Simulation summary

C on Si's site next to Zn on Si's site in diamond cubic Si in Fd-3m (charge 0, spin 1, about C3v symmetry, nucleus: Si with 4 Si at 2.35 to 2.37 Å, 3.86 Å from the atom with the most spin, mean of 6 alike) was studied in PBEsol on HSE06 geometries (remark: the isotropic part lacks core polarization), where its ²⁹Si a<sub>iso</sub> equals -6.03 MHz and its ²⁹Si dipolar hyperfine coupling T (A∥ = a<sub>iso</sub> + 2T) equals -2.09 MHz.
Within DD-PBE0 on HSE06 geometries, the H-P pair (H<sub>i</sub>–P<sub>Si</sub>) in 4H-carborundum (4H polytype, charge +1, spin 1/2, on the hexagonal site of Si, about C3v symmetry, nucleus: Si with 4 C at 1.87 to 1.92 Å, 3.15 Å from the atom with the most spin, mean of 6 alike) (remark: this charge is never the stable one; the isotropic part lacks core polarization) is found to have a ²⁹Si a<sub>iso</sub> of -7.72 MHz and a ²⁹Si dipolar hyperfine coupling T (A∥ = a<sub>iso</sub> + 2T) of -1.46 MHz.
P incorporated on the N sublattice (PN) in beta-trisilicon tetranitride in P6<sub>3</sub>/m (charge -1, spin 1/2, on the N site with 3 Si at a mean 1.74 Å, about C1 symmetry, nucleus: Si with 4 N at 1.72 to 1.80 Å and 1 Si at 2.45 Å, 2.45 Å from the atom with the most spin) was studied in r2SCAN on HSE06 geometries (remark: this charge is never the stable one; the isotropic part lacks core polarization), where its ²⁹Si a<sub>iso</sub> equals -42.7 MHz and its ²⁹Si dipolar hyperfine coupling T (A∥ = a<sub>iso</sub> + 2T) equals -17.5 MHz.
Within r2SCAN on HSE06 geometries, the O-Sn pair (O<sub>i</sub>–Sn<sub>Si</sub>) in α-quartz silicon(IV) oxide (charge +1, spin 1/2, about C1 symmetry, nucleus: Si with 4 O at 1.61 to 1.62 Å, 3.67 Å from the atom with the most spin) (remark: the isotropic part lacks core polarization) is found to have a ²⁹Si a<sub>iso</sub> of 0.47 MHz and a ²⁹Si dipolar hyperfine coupling T (A∥ = a<sub>iso</sub> + 2T) of -0.26 MHz.